We ran Boltzmann equation in r²SCAN on Cd3MnTe4 (space group I-42m) (temperature: 300) and found that its mean fractional phonon linewidth at T = 300 K from r²SCAN Boltzmann transport calculations is 1.95 % and its proportion of κ_L due to wave-like phonon tunnelling at 300 K (Boltzmann equation, r2SCAN) is 1.82 %.